Calculated properties

KTlPb2Br6 (R3) / r²SCAN+rVV10 / theoretical maximum gap around the Fermi energy 2.850 eV / theoretical E_gap (HOMO-LUMO) 2.850 eV
NbCoAl5 (P4/mmm), Fe substituting for Co, 1 in 4 / r²SCAN+rVV10 / density of electronic states g(E) within roughly 0.4 eV on either side of the Fermi level 0.444 states/eV per atom
Ta2W2S3Se5 (Pm), neutral Se interstitial, 24-atom cell, from the pure elements / TM (remark: doubtful: it includes the strain energy of another functional's geometry) / energy of formation 2.13 eV
MnK2I2Cl4 (#139) / PBEsol+DMFT / max. long-lived d moment (PM state) 3.397 Bohr magnetons / largest instantaneous d-electron local moment 3.595 Bohr magnetons
Hf4TiC2N3 (Immm), (001) surface, 7.9 Å film / TM / work function Φ 3.61 eV
K2AsOF5 (I4mm) / r2SCAN meta-GGA (remark: doubtful) / reciprocal of the direction-averaged inverse hole effective mass 3.668 mₑ
SnTa5(010) (#65), 6.8 Å thick layer / PET-OMat-S (machine-learned potential) / specific surface energy 2.87 J/m^2
Ga2CuAsTe2, thin (100)-oriented layer, thickness t ≈ 10 Å (ordered-cell indices) / r2SCAN meta-GGA / EA 4.02 eV
VTlK2Se4(001) (#121), 7.6 Å thick layer / HSE06 hybrid DFT / average nearest-neighbor distance ⟨dNN⟩ 2.589 Å / height difference between the highest and lowest nuclei in the film 7.244 Å / shortest interatomic distance d_min 2.217 Å
GeSi3 (Pmm2), neutral Si vacancy (next to 1 Ge and 3 Si), 32-atom cell / SCAN+rVV10 / net spin magnetisation per cell 2 Bohr magnetons / maximum atom-resolved spin moment 0.201 Bohr magnetons
B3 BeSe / RS-DDH / theoretical maximum gap around the Fermi energy 3.757 eV / theoretical E_gap (HOMO-LUMO) 3.757 eV [lab value: band gap 4.3 eV (adamantine, 300 K)]
Y6AsN2S2 (#12) / GGA-PBEsol / enthalpy of formation -1.70 eV atom⁻¹
AgBS2, thin (001)-oriented layer, ~9 Å thick, indexed on the ordered crystal's axes, outermost S replaced by O / GGA-PBEsol / average nearest-neighbor distance ⟨dNN⟩ 1.830 Å / thickness between the outermost atoms 7.664 Å / nearest-neighbour distance from a substitution site to the rest of the slab 1.285 Å
MoTiW2Se8 (#8), Ta replacing W (site 2 of 2), 1 out of 4 / PET-MAD-S 1.6 (machine-learned potential) (remark: doubtful: it includes the strain energy of another functional's geometry) / energy of substitution -1.06 eV
WTa2Zr2C5 (#12), neutral C vacancy (next to 2 Ta and 4 Zr), supercell of 30 atoms / r²SCAN+SOC / density of electronic states g(E) within roughly 0.4 eV on either side of the Fermi level 0.305 states/eV per atom
AlZnCuY3Mg3 (#174), neutral Y vacancy, supercell of 27 atoms / HSEsol / density of electronic states g(E) within roughly 0.4 eV on either side of the Fermi level 0.590 states/eV per atom
ZnPt5Mn2(100) (#55), 13.6 Å thick layer / MACE-MPA-0 (machine-learned potential) / specific surface energy 1.95 J/m^2
Al8Cr4Lu (#139), neutral H in an interstitial position, 26-atom supercell, referenced to the pure elements / GGA-PBEsol / energy of formation -0.48 eV
Pt8Ti(100) (#139), 16.6 Å thick layer / r²SCAN+SOC / density of electronic states g(E) within roughly 0.2 eV on either side of the Fermi level 1.002 states/eV per atom
Sn5Se5S(100) (#12), 18.3 Å thick layer / HSE12s / theoretical band gap 0.00 eV
Nb4Ag3AuIn4 (Imm2) / PET-OMat-S (machine-learned potential) / compression modulus 104 GPa
SnGe2(001) (#141), H-terminated 4.5 Å slab / GGA-PBEsol / IP 5.21 eV
Ga6P2As3Sb (#8) / r2SCAN meta-GGA / atomic volume 22.8 Å^3/atom
SnInAu (#8), Cd replacing In (site 2 of 4), 1 out of 12 / GGA-PBEsol / energy of substitution 0.05 eV